ωB97M-V//ωB97X-D3(BJ) gives the gas-phase dissociation AlMe(OiPr)⁺ → Al(OiPr)⁺ + CH3 (remark: not checked against measurements) a ΔE_diss(0 K) of 3.78 eV.